Crystal & Symmetry & Case & Theory & Result \\
\hline
Rh3In4 & R-3m, No. 166 & neutral rhodium vacancy (14-fold site), 28-atom host supercell & hybrid DFT (HSE06) & DOS within ~0.4 eV of E_F 0.391 states/eV per atom \\
RbInW2O8 & P-3m1 & P substituting for O (1-fold site), 12.5% P & DFT (r2SCAN) & theoretical width of the largest electronic gap close to E_F 2.316 eV; theoretical HOMO-LUMO gap 0.000 eV \\
KCuO2 & Cmcm & (100) surface, 4.5 Å film & hybrid DFT (HSE06) & surface energy σ 0.20 J m-2 \\
alpha-GeSe & - & substitutional silicon impurity at the germanium site, 1 of 16 replaced & r2SCAN+rVV10 & substitutional energy 0.47 eV \\
Ag3VSSe3 & R3m, No. 160 & substitutional phosphorus impurity at the sulfur site, 1 of 4 replaced & DFT (r2SCAN) & lattice parameter along the a axis 8.502 Å; c-axis lattice parameter 10.86 Å; ⟨d⟩ from the doped site to its 4 NNs 2.366 Å; relative change in mean atomic volume -0.338 % \\
MgHg2ZnTe4 & R3m, No. 160 & (11-20) slab, 11.3 Å thick film & HLE16 & theoretical bandgap energy 1.47 eV \\
ScMnRh2 & P4/mmm, No. 123 & substitutional silver impurity at the rhodium site, 1 of 16 replaced & DFT-PBEsol & DOS within ~0.4 eV of E_F 0.493 states/eV per atom; near-E_F spin polarization 30.14 %; total spin magnetic moment of the cell 34.99 μ_B; maximum spin magnetic moment on a single atom 3.741 μ_B \\
MgRh2Si & Cmcm & (001) surface, 17.5 Å film & r2SCAN+rVV10 & DOS within ~0.2 eV of E_F 0.435 states/eV per atom \\
Rh3Co7 & Amm2, No. 38 & (0 1 0) slab, 12.8 Å thick film & DFT (LDA) & DOS within ~0.2 eV of E_F 1.259 states/eV per atom; near-E_F spin polarization -31.90 %; maximum spin magnetic moment on a single atom 1.964 μ_B \\
Zn5S2SeTe2 & I-4m2, No. 119 & (1 0 0) slab, 8.1 Å thick film & HISS & conduction band minimum below the vacuum level 3.26 eV \\
Nb2Ni2GeSi & Pmc21, No. 26 & (0 1 0) slab, 14.2 Å thick film & DFT (LDA) & DOS within ~0.2 eV of E_F 0.779 states/eV per atom \\
In3Ga2AsNSb3 & P1, No. 1 & - & DFT (r2SCAN) & formation energy per atom -0.19 eV atom⁻¹ \\